Simulation summary

| crystal | functional | average DOS within approximately ±0.4 eV of the Fermi level [states/eV per atom] |
|---|---|---|
| A15 Ta<sub>3</sub>Au | r²SCAN | 1.079 |